First-principles data

r2SCAN-D4//rev-vdW-DF2 predicts that gaseous Ta2Cl10 in the saturated vapor over solid Ta2Cl10 (molecular crystal, space group C2/m, 3 formula units per primitive cell) (remark: the same calculation in rev-vdW-DF2 missed its lab check on differences between like compounds; melting and decomposition are ignored) has a mole fraction (at the temperature where the vapor pressure is 1 Torr) of 0.00096. r2SCAN+rVV10 gives HfO2:Y (6.25 cat%) in the monoclinic P21/c phase with compensating V_O on 1.56% of sites (in-plane lattice fixed to the polar phase's (001) plane at -1% biaxial strain, most stable orientation of this phase, one Hf30Y2O63 special quasirandom structure) (remark: not checked against measurements) a mean static permittivity (at fixed strain) of 16.7, a static permittivity normal to the film (at fixed strain, with its long axis along the film's normal and its twofold axis in the film's plane) of 14.5, a mean optical permittivity of 4.55, a lowest principal static permittivity (at fixed strain) of 14.1, a middle principal static permittivity (at fixed strain) of 17.7 and a highest principal static permittivity (at fixed strain) of 18.3.